Bi2 Cd2 Ge1 P2 Sn1 (C2, monoclinic) by r²SCAN → mean distance from the Bi site to its 4 nearest neighbours 2.846 Å
Br1 Cl2 Li2 Rb1 (Immm, orthorhombic) by N12-SX → calculated smallest direct gap 6.167 eV
La2CCl2 (P-3m1) by HSE06+D3(BJ) (remark: doubtful: it includes the strain energy of another functional's geometry) → formation energy -1.59 eV per atom
V1 W8 (I4/mmm, tetragonal) by r²SCAN → volume 15.7 Å³ per atom
C10H6B2F4N4 (C2/m, monoclinic) by HISS → calculated smallest direct gap 5.382 eV
C2 Hf1 Ti2 (P3m1, trigonal) by PET-OMat-S (machine-learned potential) → volume 13.4 Å³ per atom
Ga1 In2 La3 (P-3m1, trigonal), +0.8% biaxial strain parallel to (11-20) by r²SCAN → density of states within about 0.2 eV of the Fermi level 0.466 states/eV per atom, energy relative to the unstrained cell 1.288 meV/atom, mean in-plane stress, positive in tension 0.843 GPa
HfTiMo2Si4 (Pmm2), at 6 GPa by r²SCAN → calculated band gap 0.00 eV